DFT results

Task: estimate the r2SCAN ΔSCF on r2SCAN+rVV10 geometries result for a Cl atom (bonded to W; accepting an H bond from O; one of 2 alike) of intact adsorbed WCl6 on HfO2(-111) (monoclinic, hydroxylated, 2.3 terminal OH nm⁻² + 2.3 bridging OH nm⁻²) (coverage 0.76 × 10¹⁴ cm⁻²) (remark: not checked against measurements; at best metastable, as a reacted form is lower; a bond of the surface opens; less sure, as electrons probably drifted into a level that the hole pulls down).
Answer: Cl 2p3/2 binding energy minus that of Cl bonded to W in gaseous WCl6 -1.55 eV and final-state relaxation contribution to the Cl 2p3/2 chemical shift from chlorine bonded to tungsten in the free WCl6 molecule -0.96 eV

Task: estimate the r2SCAN ΔSCF on r2SCAN+rVV10 geometries result for a Cl atom (bonded to Hf, and to Si of the surface; Cl-Hf 2.69 Å, Cl-surface Si 2.26 Å) of intact adsorbed HfCp2Cl2 on dehydrated amorphous SiO2 with strained, exposed Si sites and 1.4 free OH/nm² (coverage 0.69 × 10¹⁴ cm⁻²) (remark: not checked against measurements; one small patch, and a learned potential made the glass; the surface is metastable, as it has a lower form).
Answer: core-level Cl 2p3/2 binding-energy shift (relative to Cl bonded to Hf in gaseous HfCp2Cl2) 1.40 eV, initial-state part of the Cl 2p3/2 shift (relative to Cl bonded to Hf in gaseous HfCp2Cl2) 2.08 eV and final-state (screening) part of the Cl 2p3/2 shift (relative to Cl bonded to Hf in gaseous HfCp2Cl2) -0.68 eV